First-principles data

fcc platinum (111) deposited on cubic hafnium oxide (110), coincidence cell 3
functional: r2SCAN+rVV10
smallest cross-interface atomic separation: 2.07 angstrom
interfacial dipole: 1.77 eV

amorphous Sm0.9Nb0.1O1.6 on GaN
functional: r2SCAN with hybrid band edges
remark: a learned potential made the glass; this method failed a lab check: barrier for electrons; 4f levels left out
conduction band discontinuity (barrier for electrons): 1.30 eV

Sc₄AlN₃ (space group No. 194)
functional: DFT (r2SCAN)
incompressibility: 147 GPa

orthorhombic RbO (011) deposited on cubic SiC₂N₄ (111)
functional: r2SCAN+rVV10
smallest cross-interface atomic separation: 1.64 angstrom
interfacial dipole: -2.66 eV